[r²SCAN] orthorhombic Hg2GeO4 (Fddd): electron DOS mass = 0.46 m_e, minimum directional electron effective mass = 0.25 m_e, largest principal value of the conduction-band effective mass tensor = 0.68 m_e, energy of the next band above the CBM at the same k-point, relative to the CBM = 2.83 eV, hole density-of-states effective mass = 10.09 m_e, hole effective mass in the lightest direction = 2.40 m_e
[r²SCAN] rhombohedral PbV2O6 (R3m): electron DOS mass = 4.94 m_e, minimum directional electron effective mass = 1.46 m_e, largest principal value of the conduction-band effective mass tensor = 1.80 m_e, energy of the next band above the CBM at the same k-point, relative to the CBM = 0.21 eV, hole density-of-states effective mass = 6.52 m_e, hole effective mass in the lightest direction = 0.94 m_e
[r²SCAN] tetragonal LaGaN2 (I-42d): electron DOS mass = 1.81 m_e, minimum directional electron effective mass = 0.56 m_e, largest principal value of the conduction-band effective mass tensor = 1.02 m_e, energy of the next band above the CBM at the same k-point, relative to the CBM = 1.10 eV, hole density-of-states effective mass = 3.37 m_e, hole effective mass in the lightest direction = 0.80 m_e
[r²SCAN] KSn2Ta3O10 (P4/mmm): electron DOS mass = 1.65 m_e, minimum directional electron effective mass = 0.39 m_e, energy of the next band above the CBM at the same k-point, relative to the CBM = 0.00 eV, hole density-of-states effective mass = 1.66 m_e, hole effective mass in the lightest direction = 0.43 m_e, vertical energy spacing from the valence band edge to the next band below = 0.43 eV
[r²SCAN] Zn2SnGeO6 (R3): electron DOS mass = 0.24 m_e, minimum directional electron effective mass = 0.24 m_e, largest principal value of the conduction-band effective mass tensor = 0.25 m_e, energy of the next band above the CBM at the same k-point, relative to the CBM = 3.97 eV, hole density-of-states effective mass = 10.88 m_e, hole effective mass in the lightest direction = 2.23 m_e
[r2SCAN+rVV10] tolovkite (IrSbS) (P213): electron DOS mass = 6.58 m_e, minimum directional electron effective mass = 1.60 m_e, largest principal value of the conduction-band effective mass tensor = 1.60 m_e, energy of the next band above the CBM at the same k-point, relative to the CBM = 0.30 eV, hole density-of-states effective mass = 2.81 m_e, hole effective mass in the lightest direction = 0.54 m_e
[r²SCAN] cubic NaSrYWO6 (F-43m): electron DOS mass = 4.56 m_e, minimum directional electron effective mass = 0.71 m_e, largest principal value of the conduction-band effective mass tensor = 0.71 m_e, energy of the next band above the CBM at the same k-point, relative to the CBM = 1.54 eV, hole density-of-states effective mass = 8.65 m_e, hole effective mass in the lightest direction = 2.34 m_e
[r2SCAN+rVV10] orthorhombic InHfS4Cl (Pmmn): electron DOS mass = 0.73 m_e, minimum directional electron effective mass = 0.28 m_e, largest principal value of the conduction-band effective mass tensor = 2.94 m_e, energy of the next band above the CBM at the same k-point, relative to the CBM = 0.43 eV, hole density-of-states effective mass = 1.74 m_e, hole effective mass in the lightest direction = 0.47 m_e
[r2SCAN+rVV10] monoclinic Li2HfO3 (C2/m): electron DOS mass = 1.10 m_e, minimum directional electron effective mass = 0.68 m_e, largest principal value of the conduction-band effective mass tensor = 2.00 m_e, energy of the next band above the CBM at the same k-point, relative to the CBM = 1.24 eV, hole density-of-states effective mass = 6.01 m_e, hole effective mass in the lightest direction = 1.12 m_e
[r2SCAN+D4] orthorhombic CdIBr (Pmmn): electron DOS mass = 0.29 m_e, smallest splitting between the lowest and next conduction bands near the conduction band minimum = 1.13 eV, minimum directional electron effective mass = 0.27 m_e, largest principal value of the conduction-band effective mass tensor = 0.32 m_e, energy of the next band above the CBM at the same k-point, relative to the CBM = 1.33 eV, hole density-of-states effective mass = 5.30 m_e
[r²SCAN] tetragonal TlSe: electron DOS mass = 0.62 m_e, minimum directional electron effective mass = 0.19 m_e, largest principal value of the conduction-band effective mass tensor = 0.29 m_e, energy of the next band above the CBM at the same k-point, relative to the CBM = 1.59 eV, hole density-of-states effective mass = 0.56 m_e, hole effective mass in the lightest direction = 0.40 m_e [experiment: electron mass = 0.3 m_e (tetragonal, density-of-states), hole mass = 0.6 m_e (tetragonal, density-of-states)]
[r²SCAN] TlInS2-III: electron DOS mass = 0.51 m_e, minimum directional electron effective mass = 0.31 m_e, largest principal value of the conduction-band effective mass tensor = 0.32 m_e, energy of the next band above the CBM at the same k-point, relative to the CBM = 1.28 eV, hole density-of-states effective mass = 1.13 m_e, hole effective mass in the lightest direction = 0.16 m_e
[r²SCAN] tetragonal Ba8HfSn7O24 (I4/mmm): electron DOS mass = 0.26 m_e, minimum directional electron effective mass = 0.26 m_e, largest principal value of the conduction-band effective mass tensor = 0.27 m_e, energy of the next band above the CBM at the same k-point, relative to the CBM = 2.93 eV, hole density-of-states effective mass = 6.51 m_e, hole effective mass in the lightest direction = 1.95 m_e
[r2SCAN+rVV10] monoclinic CuAuI2 (C2/m): electron DOS mass = 1.23 m_e, minimum directional electron effective mass = 0.16 m_e, largest principal value of the conduction-band effective mass tensor = 1.54 m_e, energy of the next band above the CBM at the same k-point, relative to the CBM = 0.56 eV, hole density-of-states effective mass = 0.62 m_e, hole effective mass in the lightest direction = 0.30 m_e
[r²SCAN] tetragonal Mg2Mn3Se3S2 (I4/mmm): electron DOS mass = 1.74 m_e, minimum directional electron effective mass = 1.05 m_e, largest principal value of the conduction-band effective mass tensor = 18.07 m_e, energy of the next band above the CBM at the same k-point, relative to the CBM = 0.19 eV, hole density-of-states effective mass = 0.81 m_e, hole effective mass in the lightest direction = 0.26 m_e
[r2SCAN+rVV10] CaTiN2 (P63/mmc): electron DOS mass = 0.96 m_e, minimum directional electron effective mass = 0.31 m_e, largest principal value of the conduction-band effective mass tensor = 0.43 m_e, energy of the next band above the CBM at the same k-point, relative to the CBM = 1.25 eV, hole density-of-states effective mass = 2.91 m_e, hole effective mass in the lightest direction = 0.31 m_e